LaSiGe (space group #13), 2:2 superlattice / PBE / average distance from Si to its 3 nearest neighbors: 2.421 angstrom / average distance from Ge to its 3 nearest neighbors: 2.536 angstrom
Si2TeS3 (space group C2) / PBE / average distance from Si to its 3 nearest neighbors: 2.164 angstrom